Simulation summary

According to GW (G₀W₀@r²SCAN), In3GaAl2P6 (Pmm2) has a calculated lowest direct band-gap energy E_dir of 2.401 eV.